ωB97M-V/SMD//B3LYP-D4 run on transition state in the aqueous oxidation of the Ge-H bond of GeH2(SiH3)-H (a cluster model of SiGe) by peracetic acid with HF, 3 further explicit waters, etchant at 1 mol/L, its parts already together, one-step oxidation; at this point: Ge-O forms, H-O forms, Ge-H breaks and O-O breaks (remark: probably too high, as this functional overestimates saddles with a long O-O bond) finished: bond order (Wiberg) of the Ge–H linkage to the departing fragment = 0.67, net atomic charge of the germanium centre from intrinsic atomic orbitals = 0.28 e, leaving H atom charge (IAO) = 0.02 e, Wiberg bond index (WBI) for the incipient Ge–O bond = 0.12